{"formula": "CdZnSeTe", "sg": "Pm", "case": "point defect Sb_{Cd} (site 2 of 2), 1-in-8 replacement", "xc": "TASK", "calculated widest band gap in the vicinity of the Fermi level [eV]": 1.730, "calculated gap between the highest occupied and lowest unoccupied levels [eV]": 0.000}